Simulation summary

When a surface Ge atom (bonded to 2 Ge, and to O of the adsorbate; 0.8 Å below the adsorbate-free surface's top heavy atom) beside adsorbed atomic O on bare Ge(100), with buckled dimers (p(2×2)) (coverage 0.78 per nm²) is calculated with r2SCAN+rVV10 (remark: a bond of the surface opens), the min. Ge-Ge bond distance is 2.43 Å, the largest bonded Ge–Ge distance is 2.44 Å and the Ge–O(ads) bond length is 1.74 Å.